Calculated properties

- monoclinic (P21/c) HfO2 with Gd on 6.25% of the cation sites and compensating vacancies on 1.56% of the O sites, clamped to the polar phase's (111) plane at -2% biaxial strain, in its own lowest orientation, one quasi-random Hf30Gd2O63 cell: r2SCAN+rVV10 (remark: the monoclinic phase is strongly distorted) Z*(Gd), mean 3.97 e, Z*(Hf), mean 5.14 e, Z*(O), mean -2.57 e
- Gd-doped tetragonal (P42/nmc) ZrO₂ with Gd on 6.25% of cation sites and compensating vacancies on 1.56% of O sites, epitaxially strained to the (001) plane of the polar phase at +1% biaxial strain, in its own lowest-energy orientation, single Zr₃₀Gd₂O₆₃ SQS: r2SCAN+rVV10 Z*(Gd), mean 4.05 e, Z*(Zr), mean 5.38 e, Z*(O), mean -2.69 e